[DFT (r2SCAN)] Co1 Ga4 La1 Rh2(112̄0) slab in No. 166, thickness t = 6.2 Å: avg. NN distance rNN = 2.530 Å, extent of the slab's atomic coordinates along the surface normal = 4.451 Å, shortest interatomic distance = 2.385 Å
[DFT-PBEsol] Au1 Pd6 Zn2, (010) slab, ~11 Å slab cut parallel to {001} of the tetragonal parent structure, with Ni occupying the outermost Pd sites: avg. NN distance rNN = 2.476 Å, out-of-plane distance between the outermost atoms = 8.674 Å, distance from a substituent to the closest unsubstituted atom of the slab = 2.384 Å
[DFT (r2SCAN)] Mo6 V1 W5(001) slab in No. 71, thickness t = 13.3 Å: avg. NN distance rNN = 2.667 Å, extent of the slab's atomic coordinates along the surface normal = 11.02 Å, shortest interatomic distance = 2.605 Å
[DFT-PBEsol] Ag2 C1 Sc2, (112̄0) slab, thickness ≈ 10 Å, indices referred to the ordered cell, Lu substituted for the outermost Sc: avg. NN distance rNN = 2.402 Å, out-of-plane distance between the outermost atoms = 8.387 Å, distance from a substituent to the closest unsubstituted atom of the slab = 2.215 Å
[DFT-PBEsol] Mg5Y, (101) film, about 13 Å thick ({301} on the underlying tetragonal axes), with Ag for the outermost Mg: avg. NN distance rNN = 2.917 Å, out-of-plane distance between the outermost atoms = 11.11 Å, distance from a substituent to the closest unsubstituted atom of the slab = 2.700 Å
[DFT-PBEsol] Au2 Pd1 Zn3 Zr3(101̄0) slab in No. 189, thickness t = 19.3 Å: avg. NN distance rNN = 2.689 Å, extent of the slab's atomic coordinates along the surface normal = 17.33 Å, shortest interatomic distance = 2.611 Å
[hybrid DFT (HSE06)] In3Al2P5 in Cm, (010) surface, 8.1 Å film: avg. NN distance rNN = 2.400 Å, extent of the slab's atomic coordinates along the surface normal = 6.637 Å, shortest interatomic distance = 2.322 Å
[DFT (r2SCAN)] In3 Mg1 Sr1(100) slab in No. 119, thickness t = 9.3 Å: avg. NN distance rNN = 3.006 Å, extent of the slab's atomic coordinates along the surface normal = 7.798 Å, shortest interatomic distance = 2.839 Å
[DFT-PBEsol] Au2Al, (110) film, about 8 Å thick, with Ga for the outermost Al: avg. NN distance rNN = 2.555 Å, out-of-plane distance between the outermost atoms = 6.770 Å, distance from a substituent to the closest unsubstituted atom of the slab = 2.586 Å
[DFT-PBEsol] Cl4 Np1(110) slab in No. 141, thickness t = 11.6 Å: avg. NN distance rNN = 2.574 Å, extent of the slab's atomic coordinates along the surface normal = 11.66 Å, shortest interatomic distance = 2.451 Å
[DFT (r2SCAN)] V2Pt3Zn in P4/mmm, (110) surface, 7.7 Å film: avg. NN distance rNN = 2.615 Å, extent of the slab's atomic coordinates along the surface normal = 6.318 Å, shortest interatomic distance = 2.571 Å
[DFT (r2SCAN)] O4 Sr2 Tc1(001) slab in No. 139, thickness t = 6.4 Å: avg. NN distance rNN = 2.202 Å, extent of the slab's atomic coordinates along the surface normal = 4.200 Å, shortest interatomic distance = 1.925 Å
[DFT (r2SCAN)] Fe2CoPt3 in Cmmm, (010) surface, 5.7 Å film: avg. NN distance rNN = 2.644 Å, extent of the slab's atomic coordinates along the surface normal = 3.790 Å, shortest interatomic distance = 2.637 Å
[DFT (r2SCAN)] TlHgInBr3Cl3 in P1 (remark: doubtful: two programs disagree under PBEsol): avg. NN distance rNN = 2.607 Å, unit-cell edge length a = 6.711 Å, cell length c = 7.252 Å, average distance between Cl and its 2 nearest neighbours = 2.715 Å
[DFT (r2SCAN)] Ag1 Au2 Sn4(101̄1) slab in No. 166, thickness t = 3.9 Å: avg. NN distance rNN = 2.765 Å, extent of the slab's atomic coordinates along the surface normal = 2.257 Å, shortest interatomic distance = 2.748 Å
[DFT-PBEsol] MnFe3Co3 in R3m, (11-20) surface, 3.7 Å film (remark: doubtful): avg. NN distance rNN = 2.327 Å, extent of the slab's atomic coordinates along the surface normal = 2.700 Å, shortest interatomic distance = 2.233 Å
[DFT-PBEsol] Fe1 Mn3, (0001) slab, thickness ≈ 12 Å, indexed as {0001} in the underlying hexagonal cell, Ni substituted for the outermost Fe: avg. NN distance rNN = 2.334 Å, out-of-plane distance between the outermost atoms = 9.824 Å, distance from a substituent to the closest unsubstituted atom of the slab = 2.415 Å
[DFT-PBEsol] pyrite-type PdSe₂(010) slab, thickness t = 6.0 Å: avg. NN distance rNN = 2.462 Å, extent of the slab's atomic coordinates along the surface normal = 4.653 Å, shortest interatomic distance = 2.437 Å
[DFT (r2SCAN)] MnFe2PdNi2 in P4/mmm, (110) surface, 5.5 Å film: avg. NN distance rNN = 2.459 Å, extent of the slab's atomic coordinates along the surface normal = 4.275 Å, shortest interatomic distance = 2.382 Å
[DFT (r2SCAN)] Ge1 La2 Rh3(101̄0) slab in No. 194, thickness t = 14.6 Å: avg. NN distance rNN = 2.694 Å, extent of the slab's atomic coordinates along the surface normal = 13.28 Å, shortest interatomic distance = 2.502 Å
[hybrid DFT (HSE06)] Ta2VO6 in C2/m, (010) surface, 5.6 Å film: avg. NN distance rNN = 1.884 Å, extent of the slab's atomic coordinates along the surface normal = 4.513 Å, shortest interatomic distance = 1.770 Å
[DFT (r2SCAN)] AgCuAl3 in I4mm, (110) surface, 4.0 Å film: avg. NN distance rNN = 2.599 Å, extent of the slab's atomic coordinates along the surface normal = 2.063 Å, shortest interatomic distance = 2.484 Å
[DFT (r2SCAN)] K1 O4 Rb2 Tc1(100) slab in No. 82, thickness t = 12.7 Å: avg. NN distance rNN = 2.163 Å, extent of the slab's atomic coordinates along the surface normal = 11.45 Å, shortest interatomic distance = 1.777 Å
[DFT (r2SCAN)] ZrRuAl in P-62m, (10-10) surface, 8.4 Å film: avg. NN distance rNN = 2.558 Å, extent of the slab's atomic coordinates along the surface normal = 6.553 Å, shortest interatomic distance = 2.524 Å
[DFT-PBEsol] Si1 Ta1 Zr1, (001) slab, thickness ≈ 7 Å, indices referred to the ordered cell, Ti substituted for the outermost Zr: avg. NN distance rNN = 2.703 Å, out-of-plane distance between the outermost atoms = 4.417 Å, distance from a substituent to the closest unsubstituted atom of the slab = 2.706 Å
[DFT (r2SCAN)] O1 Sb2 Sr4(100) slab in No. 107, thickness t = 7.4 Å: avg. NN distance rNN = 2.794 Å, extent of the slab's atomic coordinates along the surface normal = 5.515 Å, shortest interatomic distance = 2.489 Å
[hybrid DFT (HSE06)] ordered Mg₀.₅Cd₀.₂₅Zn₀.₂₅Se(010) slab in No. 8, thickness t = 4.2 Å: avg. NN distance rNN = 2.456 Å, extent of the slab's atomic coordinates along the surface normal = 2.951 Å, shortest interatomic distance = 2.390 Å
[DFT-PBEsol] Mg1 Ru6 V5, (001) slab, around 13 Å thick, {110} surface in the parent cubic setting, substitutional Fe on the outermost Ru sites (remark: doubtful): avg. NN distance rNN = 2.473 Å, out-of-plane distance between the outermost atoms = 10.50 Å, distance from a substituent to the closest unsubstituted atom of the slab = 2.302 Å
[DFT (r2SCAN)] Ir5 Mg1 Sc6(001) slab in No. 71, thickness t = 6.9 Å: avg. NN distance rNN = 2.727 Å, extent of the slab's atomic coordinates along the surface normal = 4.885 Å, shortest interatomic distance = 2.656 Å
[DFT (r2SCAN)] Al3 As5 B2(100) slab in No. 119, thickness t = 5.6 Å: avg. NN distance rNN = 2.214 Å, extent of the slab's atomic coordinates along the surface normal = 4.534 Å, shortest interatomic distance = 1.681 Å
[DFT (r2SCAN)] BaCuZn2 in R-3m, (11-20) surface, 6.4 Å film: avg. NN distance rNN = 2.674 Å, extent of the slab's atomic coordinates along the surface normal = 5.026 Å, shortest interatomic distance = 2.432 Å
[DFT (r2SCAN)] Nb1 O3 Sr1(100) slab in No. 62, thickness t = 5.7 Å: avg. NN distance rNN = 2.042 Å, extent of the slab's atomic coordinates along the surface normal = 4.776 Å, shortest interatomic distance = 1.833 Å